compound; symmetry; theory; remark; average of the 6 shortest interatomic distances from the Mo site [Å]
MoHfS4; C2/m; rev-vdW-DF2; -; 2.451
Mo3Hf2SiCN3; Imm2; GGA-PBEsol; doubtful: the cells may differ in a second way, such as a distortion that only some of them made, so their differences needn't come from the stated change; 2.332
TaMo3S7Te; Cm; r²SCAN+D3(BJ); -; 2.460
IrMoW2O8; Cmm2; r²SCAN; doubtful; 2.044
AuSbMo2O8; P2; GGA-PBEsol; -; 1.946
V2MoHfO8; P2; GGA-PBE; -; 1.980
Mo5Hf2N7; C2/m; GGA-PBE; -; 2.222
MoNb3Ti2N6; Cm; GGA-PBE; -; 2.209
ordered MoSe0.25Te1.75; Pm; rev-vdW-DF2; -; 2.708
Mo2ZrN3; C2/m; GGA-PBE; -; 2.204